DFT results

We ran DFT-r2SCAN on chalcopyrite magnesium germanium phosphide and found that its volume is 22.1 Å³ per atom. When CsV2O5 in P21/c, No. 14 is calculated with r2SCAN+U, the ΔH_f is -2.47 eV/atom. We ran DFT-r2SCAN on DyTaON2 in Pna21, No. 33 and found that its mass per unit volume is 10.46 g/cm³ and its energy above the convex hull of competing phases is 20 meV per atom. We ran r2SCAN+rVV10 on beryllium silicon nitride in Pca21, No. 29 and found that its ΔH_f is -1.46 eV/atom. We ran TASK on GaAl4Sb5 in I-4, No. 82 and found that its excess of the minimum direct energy gap over E_g (DFT, TASK functional) is 0.48 eV. We ran DFT-PBEsol on Zr8Ta3SbO26 in Pnc2 and found that its volume is 10.7 Å³ per atom. When SrCdO2 in I41/amd, No. 141 is calculated with DFT-HSE06, the calculated band gap is 2.70 eV. We ran r2SCAN+rVV10 on antiperovskite Ba3SnO(110) in Pm-3m, No. 221 and found that its surface energy γ is 0.65 J/m2. When Zn3BeAl8O16(211) in P-4m2, No. 115 is calculated with DFT-r2SCAN (remark: may be polar), the surface energy γ is 1.92 J/m2. When delafossite YCuO2 in R-3m, No. 166 is calculated with HSE06, with r2SCAN's spin-orbit correction, the calculated photodiode band gap is 3.89 eV. We ran DFT-r2SCAN on PdAu3H in P4/nmm, No. 129 and found that its ΔH_f is -0.02 eV/atom. We ran DFT-r2SCAN on Ra2TiO4(001) in P21/c, No. 14 and found that its valence band maximum below the vacuum level is 4.37 eV. We ran DFT-r2SCAN on Pt3Ge2Sb in P21, No. 4 and found that its magnetic moment is 0.00 μB/atom. We ran DFT-r2SCAN on CaPt2AuB in I4mm and found that its volume is 16.2 Å³ per atom. When monoclinic rubidium molybdate is calculated with DFT-HSE06, the calculated smallest valence-to-conduction band separation at the same k-point is 6.10 eV and the calculated energy gap including spin-orbit interaction is 5.97 eV. We ran Boltzmann equation in r2SCAN on ZnGa2SnN4 in I-42m, No. 121 (temperature: 300) and found that its mean phonon thermal conductivity at 300 K calculated with the r2SCAN functional is 75.8 W m⁻¹ K⁻¹, its lowest directional κ_L at 300 K (r2SCAN, phonon BTE) is 74.33 W m⁻¹ K⁻¹, its max-to-min anisotropy ratio of the phonon thermal conductivity at 300 K from r²SCAN BTE calculations is 1.03, its mean relative phonon linewidth at 300 K (BTE, r2SCAN) is 0.29 % and its wave-like tunneling fraction of the lattice thermal conductivity at 300 K from the Boltzmann transport equation with r2SCAN is 0.15 %. We ran DFT-PBEsol on Ti2NbC2N in P63/mmc, No. 194 and found that its ΔH_f is -1.18 eV/atom. When BaLaScTiO6 in R3, No. 146 is calculated with DFT-r2SCAN, the ΔH_f is -3.60 eV/atom. When Na2Cu3Se3(021) in Cmcm, No. 63 is calculated with r2SCAN+rVV10, the surface energy γ is 0.29 J/m2. When Li6Mg2ZnSi3Te12 in I-4, No. 82 is calculated with DFT-r2SCAN, the ΔH_f is -0.72 eV/atom. We ran r2SCAN+rVV10 on TmCuZnS3 in R3m, No. 160 and found that its mass per unit volume is 5.63 g/cm³ and its energy above the convex hull of competing phases is 12 meV per atom. When Sc2Ni6Ga in C2/m, No. 12 is calculated with DFT-r2SCAN, the volume is 13.2 Å³ per atom. We ran DFT-r2SCAN on HgSc2Se4 in Fd-3m, No. 227 (carriers: electrons, per-atom: 0.1) and found that its r2SCAN superconducting transition temperature at a doping of 0.1 electrons per atom is 0.6 K, its superconducting critical temperature T_c at an electron doping of 0.1 per atom (anisotropic theory, r2SCAN) is 1.4 K, its e-ph coupling parameter for 0.1 excess electrons per atom using the r²SCAN functional is 0.41 and its logarithmic average phonon frequency ω_log at a doping of 0.1 electrons per atom in r2SCAN is 13.5 meV. When Ag4Cd3Zn in P4/mmm, No. 123 is calculated with DFT-r2SCAN, the RMS Fermi velocity v_F,rms is 14.23 10⁵ m/s, the unscreened plasma frequency along a is 8.70 eV, the plasma frequency along the b axis is 8.70 eV and the plasma frequency for light polarized along c is 8.25 eV.